Calculations on a-Ge–Sb–Se–S (36 at.% Ge, 15 at.% Sb, 44 at.% Se and 5 at.% S) with DFT (r2SCAN) (remark: a learned potential made the glass) yield a static dielectric constant of 21.3.
Calculations on amorphous Hf70Ta30 oxide with DFT (r2SCAN) (remark: a learned potential made the glass) yield a static dielectric constant of 18.3.
With DFT (r2SCAN), we obtain for a-Hf0.54Si0.37Al0.09Ox (remark: a learned potential made the glass) a static dielectric constant of 10.9.
Calculations on a-Al-Hf-O-N (cation ratio Al:Hf = 50:50, N/(N+O) = 0.2) with DFT (r2SCAN) (remark: a learned potential made the glass) yield a static dielectric constant of 15.3.
Calculations on amorphous Al48Y31Si21 oxide with DFT (r2SCAN) (remark: a learned potential made the glass) yield a static dielectric constant of 9.53.
With DFT (r2SCAN), we obtain for amorphous Ti56Nb36Hf8 oxide (remark: a learned potential made the glass) a static dielectric constant of 25.3.
Calculations on a-Hf0.49Ti0.23Zr0.16Sc0.12Ox with DFT (r2SCAN) (remark: a learned potential made the glass) yield a static dielectric constant of 21.4.
With DFT (r2SCAN), we obtain for a-Ta0.74Ge0.17Ti0.09Ox (remark: a learned potential made the glass) a static dielectric constant of 17.2.
With DFT (r2SCAN), we obtain for amorphous Al61Si39 oxynitride with 14% N (remark: a learned potential made the glass) a static dielectric constant of 7.71.
Calculations on amorphous Hf59Si15Al13La13 oxide with DFT (r2SCAN) (remark: a learned potential made the glass) yield a static dielectric constant of 15.6.
With DFT (r2SCAN), we obtain for amorphous Y47Hf37Al16 oxynitride with 35% N (remark: a learned potential made the glass) a static dielectric constant of 20.2.
With DFT (r2SCAN), we obtain for amorphous In64Ge18Sn18 oxide (remark: a learned potential made the glass) a static dielectric constant of 14.5.
With DFT (r2SCAN), we obtain for a-Hf0.5Al0.25La0.2Ta0.05Ox (remark: a learned potential made the glass) a static dielectric constant of 18.8.
Calculations on a-Sn0.69In0.19W0.12Ox with DFT (r2SCAN) (remark: a learned potential made the glass) yield a static dielectric constant of 14.5.
Calculations on a-Ge–Te–Se (35 at.% Ge, 34 at.% Te and 31 at.% Se) with DFT (r2SCAN) (remark: a learned potential made the glass) yield a static dielectric constant of 18.7.
Calculations on amorphous In38Sn24Al21Hf17 oxide with DFT (r2SCAN) (remark: a learned potential made the glass) yield a static dielectric constant of 14.2.
With DFT (r2SCAN), we obtain for a-Si0.46B0.3P0.24Ox (remark: a learned potential made the glass) a static dielectric constant of 4.06.
Calculations on a-Si0.554N0.446:H (35 at.% H, mass density 2.274 g cm⁻³) with DFT (r2SCAN) (remark: a learned potential made the glass) yield a static dielectric constant of 7.09.
With DFT (r2SCAN), we obtain for a-NbTeOx (Nb:Te = 17:83) (remark: a learned potential made the glass) a static dielectric constant of 27.2.
Calculations on a-Si-Mg-Ba-O-N (cation ratio Si:Mg:Ba = 55:40:5, N/(N+O) = 0.42) with DFT (r2SCAN) (remark: a learned potential made the glass) yield a static dielectric constant of 9.57.
With DFT (r2SCAN), we obtain for a-Si0.55Ba0.45Ox (remark: a learned potential made the glass) a static dielectric constant of 9.51.
Calculations on a-Zr0.59Si0.32Al0.09Ox with DFT (r2SCAN) (remark: a learned potential made the glass) yield a static dielectric constant of 13.6.
Calculations on a-Ti0.5Al0.3Hf0.2Ox with DFT (r2SCAN) (remark: a learned potential made the glass) yield a static dielectric constant of 19.7.
With DFT (r2SCAN), we obtain for a-Hf-Si-Al-O-N (cation ratio Hf:Si:Al = 37:32:31, N/(N+O) = 0.05) (remark: a learned potential made the glass) a static dielectric constant of 9.88.
With DFT (r2SCAN), we obtain for amorphous In70Zn18Sn12 oxide (remark: a learned potential made the glass) a static dielectric constant of 15.8.
Calculations on a-Si0.47B0.27Al0.26Ox with DFT (r2SCAN) (remark: a learned potential made the glass) yield a static dielectric constant of 4.46.
With DFT (r2SCAN), we obtain for amorphous Si79Ba21 oxynitride with 64% N (remark: a learned potential made the glass) a static dielectric constant of 10.3.
With DFT (r2SCAN), we obtain for a-Ta0.4Hf0.28Al0.16Zr0.16Ox (remark: a learned potential made the glass) a static dielectric constant of 17.3.
Calculations on a-Ge–Si–Te (5 at.% Ge, 18 at.% Si and 77 at.% Te) with DFT (r2SCAN) (remark: a learned potential made the glass) yield a static dielectric constant of 16.4.
Calculations on a-Ge–Sb–Te–Se (22 at.% Ge, 10 at.% Sb, 29 at.% Te and 39 at.% Se) with DFT (r2SCAN) (remark: a learned potential made the glass) yield a static dielectric constant of 16.3.
With DFT (r2SCAN), we obtain for a-In0.31Sn0.29Zn0.21Hf0.19Ox (remark: a learned potential made the glass) a static dielectric constant of 15.2.
Calculations on amorphous Hf54Zr35Bi11 oxide with DFT (r2SCAN) (remark: a learned potential made the glass) yield a static dielectric constant of 22.0.